Computed values

When Ni2CuSi4 (R-3m) is calculated with r2SCAN, the resistivity times mean free path along worst axis is 32.3 ×10⁻¹⁶ Ω m².